DFT results

rhombohedral B3N2As [R32, no. 155]; r2SCAN+rVV10; volume 13.3 Å³/atom